According to DFT (r2SCAN), the (1 1 0) facet of Ni3Mn4As4 (P-43m, cubic) has an E_surf of 1.26 J m⁻². At the DFT (r2SCAN) level, the (0 0 1) facet of Pt3Ir2P10 (P2_1/c, monoclinic) shows an E_surf of 1.87 J m⁻².